First-principles data

Q: What does PBEsol give for Co2IrNi3Ga2 (P-4m2)?
A: The net magnetic moment μ is 0.53 μB per atom.

Task: estimate the BLYP+SOC result for CrRh6Sn (P4/mmm).
Answer: net magnetic moment μ 0.09 μB per atom

Q: What does r2SCAN give for NiCu (Pm-3m)?
A: The net magnetic moment μ is 0.12 μB per atom.

Task: estimate the r2SCAN+rVV10 result for Sr4CoAg3 (R-3m) (remark: not the ground state).
Answer: net magnetic moment μ 0.19 μB per atom